Crystal & Space group & Case & Method & Remark & Result & measured \\
\hline
Ag2HgBr2I2 & P1 & - & PBEsol+D3(BJ) & - & electron band mass 0.23 m₀ & - \\
wurtzite InN & P63mc & - & r2SCAN & - & lowest optical-branch frequency at the BZ center (negative for an imaginary mode) 87.01 cm^-1 & - \\
orthorhombic ordered CaPd$_{2}$Si$_{0.5}$Ge$_{0.5}$As & Amm2, No. 38 & - & rVV10 & - & electronic density of states near the Fermi level (within about 0.4 eV) 0.475 states/eV per atom & - \\
triclinic MgZn$_{2}$In$_{2}$Se$_{6}$ & P1, No. 1 & +1% biaxial strain in the (100) plane & HSE06 & - & lowest optical-branch frequency at the BZ center (negative for an imaginary mode) 47.62 cm^-1 & - \\
tetragonal Ca$_{2}$PtInN & P4/mmm, No. 123 & - & r2SCAN & - & calculated band-gap energy 0.0 eV & - \\
27R-SiC & R3m & -1.6% biaxial strain in the (0001) plane & HSE06 & - & calculated minimum direct energy gap 4.202 eV & unstrained SiC (3C, F-43m): smallest direct gap = 6.0 eV (298 K) \\
CdRhNiHg & F-43m & - & rSCAN & - & electronic density of states near the Fermi level (within about 0.2 eV) 0.286 states/eV per atom; average band velocity magnitude at E$_{F}$ 6.323 10⁵ m/s & - \\
tetragonal B$_{4}$PAsSb$_{2}$ & I$\bar{4}$2m, No. 121 & - & PBEsol & - & elastic stiffness coefficient c$_{13}$ 68.95 GPa; elastic stiffness coefficient c$_{33}$ 244.8 GPa; elastic stiffness coefficient c$_{44}$ 125.5 GPa; ν$_{VRH}$ 0.167; Vickers hardness (empirical model) 16.26 GPa; speed of sound (longitudinal, polycrystalline) 7.046 km s⁻¹ & - \\
monoclinic Sr$_{2}$IrCd & Cm, No. 8 & +2.25% biaxial strain in the (001) plane & PBEsol & - & cell parameter a 8.126 Å; lattice parameter b 4.684 Å; lattice parameter c 7.765 Å; theoretical density 5.751 g cm⁻³; ⟨d$_{NN}$⟩ 2.986 Å; d$_{min}$(Ir–first shell) 2.707 Å & - \\
zinc blende gallium(III) nitride & F$\bar{4}$3m, No. 216 & +1.5% uniaxial strain along [111] & HSE06 & - & calculated band-gap energy 2.9 eV & unstrained GaN (zincblende, F-43m): band gap = 3.3 eV (0 K, direct) \\
orthorhombic CaMgSn$_{2}$O$_{6}$ & Imm2, No. 44 & - & r2SCAN & without LO-TO splitting & maximum zone-center phonon frequency (no LO-TO splitting) 749 cm^-1 & - \\
rhombohedral Ba$_{4}$MgS$_{5}$ & R$\bar{3}$m, No. 166 & - & r2SCAN & - & static ε$_{r}$ 23 & - \\